Computed values

formula	case	theory	remark	quadrupole coupling C_Q of ¹⁷O [MHz]
low-density amorphous structure of InGaZnO4 at 5.24 grams per cubic centimetre	O atom (bonded to 1 In, 1 Ga and 1 Zn at 1.79 to 2.06 Å), pristine, quenched model 5	r²SCAN with semicore states	such values missed their lab check; a learned potential made the glass; the sign means little, as η is near 1	-4.00